{"formula": "Cu2K2ClF5", "sg": "P4/mbm, #127", "xc": "r2SCAN+rVV10", "atomic volume [Å³ per atom]": 14.7}
{"formula": "ReMnCl6", "sg": "R3, #146", "xc": "r2SCAN", "magnetization μ_0M (r2SCAN) [T]": 0.00}
{"formula": "RuLiP3", "sg": "P6_3/mmc, #194", "xc": "r2SCAN", "atomic volume [Å³ per atom]": 15.6}
{"formula": "MnSO4", "sg": "Cmcm", "case": "start: r²SCAN", "xc": "spin-polarised G0W0@r2SCAN (with PBE+U's spin-orbit coupling added)", "r2SCAN+G0W0 band gap with SOC [eV]": 7.08, "conduction band edge spin splitting (r2SCAN+G0W0 with SOC) [eV]": 0.00, "E(lowest empty d) − E_CBM (G₀W₀/r²SCAN + SOC) [eV]": 0.47}
{"formula": "Ac2NiMnO6", "sg": "I4/m", "xc": "r2SCAN+U fit to orders, Monte Carlo", "Curie point from a fit to magnetic orderings [K]": 321}
{"formula": "SnCs2I2Cl2", "sg": "Fmm2, #42", "xc": "r2SCAN+rVV10", "magnetic moment [μ_B/atom]": 0.00}
{"formula": "fluorite-type Ga2Pt", "sg": "Fm-3m, #225", "xc": "r2SCAN", "calculated Eg [eV]": 0.00, "observed": "band gap = 0 eV (CaF2 type, a metal, no gap)"}
{"formula": "Nb4Ti2HfP", "sg": "Cmcm, #63", "case": "spin-restricted", "xc": "r2SCAN", "mass density [g/cc]": 8.09, "cohesive energy (E_coh) [eV/atom]": 6.05, "DOS at the Fermi level [per eV per atom]": 0.981}